First-principles data

DFT-r2SCAN gives rhombohedral ZnGa12Al6 [R-3] a permittivity at 633 nm (ε1) of -52 and a permittivity at 633 nm (ε2) of 24.
DFT-r2SCAN gives Ag7As [Fm-3m] a permittivity at 633 nm (ε1) of -15 and a permittivity at 633 nm (ε2) of 13.
DFT-r2SCAN predicts that tetragonal ScRh4B4 [P4_2/nmc] has a permittivity at 633 nm (ε1) of 4.1 and a permittivity at 633 nm (ε2) of 21.
DFT-r2SCAN predicts that tetragonal Mg2IrBi [P4/mmm] has a permittivity at 633 nm (ε1) of -11 and a permittivity at 633 nm (ε2) of 15.